Q: What does HSE06 ΔSCF on r2SCAN+rVV10 geometries give for a C atom (in C12H34N4Zr; bonded to 3 H and N; C-N 1.46 Å; one of 3 alike) of reacted Zr(NEtMe)4 (turned into C12H34N4Zr (with H2 from the slab, on O)) on α-cristobalite SiO2(101) with 4.9 single silanols per nm² (coverage 0.61 per nm²) (remark: its lab check passed, but had no case like this; other products may be lower)?
A: The core-level C 1s binding energy (from the vacuum level of the adsorbate-free surface, calibrated to one measured line) is 291.10 eV.